DFT results

* IrAsSe (space group P213): r2SCAN energy separation ΔE to the next valence band 0.00 eV
* monoclinic LiPaSeS2 (space group P2_1/m): r2SCAN energy separation ΔE to the next valence band 0.80 eV
* C15H14INO (space group P21): r2SCAN+rVV10 energy separation ΔE to the next valence band 0.00 eV
* monoclinic Na3HfF7 (space group Cm): r2SCAN energy separation ΔE to the next valence band 0.10 eV
* OsGa2 (space group Fddd): r2SCAN energy separation ΔE to the next valence band 0.36 eV
* monoclinic Rb2Ga2Sb2Se (space group C2/m): r2SCAN+rVV10 energy separation ΔE to the next valence band 0.25 eV
* monoclinic C6H8Cl3NO (space group P2_1/c): r2SCAN+rVV10 energy separation ΔE to the next valence band 0.00 eV
* monoclinic Rb2NaYCl6 (space group P2_1/c): r2SCAN+rVV10 energy separation ΔE to the next valence band 0.00 eV
* tetragonal Sc2MoO6 (space group P4_2/mnm): r2SCAN energy separation ΔE to the next valence band 0.23 eV
* rhombohedral SiP2Se6 (space group R3): r2SCAN+rVV10 energy separation ΔE to the next valence band 0.03 eV
* monoclinic Rb3HoEr2O6 (space group C2/m): r2SCAN energy separation ΔE to the next valence band 0.00 eV
* monoclinic C14H19NO (space group P2_1): r2SCAN+rVV10 energy separation ΔE to the next valence band 0.00 eV
* monoclinic Cs3ScS3 (space group C2/m): r2SCAN+rVV10 energy separation ΔE to the next valence band 0.03 eV
* tetragonal C4H6CuN3 (space group I-42d): r2SCAN+rVV10 energy separation ΔE to the next valence band 0.00 eV
* C32H34N4O6 (space group P-1): r2SCAN+rVV10 energy separation ΔE to the next valence band 0.01 eV
* KAgLa2Br8 (space group P2/m): r2SCAN+rVV10 energy separation ΔE to the next valence band 0.54 eV